First-principles data

* URhIn in P6̄2m: r²SCAN hydrogen-induced volume expansion per H atom 3.4 Å3